Simulation summary

Q: What does r²SCAN give for the (3 1 1) surface of half-Heusler LiAlSi (outermost layer a half-occupied layer of Li, subsurface Si and, on the other side, outermost layer a half-occupied layer of Li, subsurface Al)?
A: The averaged surface energy E_surf is 1.14 J/m2, the E_CBM − ESS (lowest unoccupied surface state) is 0.27 eV and the average of the principal surface stresses (mean of both faces, tension positive) is 0.6 N/m.

Task: estimate the r²SCAN result for the (1 0 0) surface of SrCu(SeO3)2 [C2/c, monoclinic] (outermost layer O, subsurface Se, from the bulk band edges).
Answer: E_vac − E_CBM 4.4 eV

Q: What does r²SCAN with HSE06 band edges give for a vacancy on the oxygen sublattice in M'-lutetium orthotantalate [P2/c, monoclinic] (at (x, y, z) = (0.27, 0.43, -0.0), Wyckoff 4g) (remark: further charges may be stable)?
A: The (2+/0) charge transition level above the VBM is 3.79 eV, the (2+/0) charge transition level below the CBM is 1.96 eV, the (0/-) charge transition level above the VBM is 4.93 eV, the (0/-) charge transition level below the CBM is 0.83 eV, the (-/2-) charge transition level above the VBM is 5.25 eV and the (-/2-) charge transition level below the CBM is 0.50 eV.

Q: What does r²SCAN give for a neutral O vacancy in Ca6HfO8 [Fm-3m] (site 24e at 0.22 0 0, O-rich)?
A: The formation energy is 7.2 eV.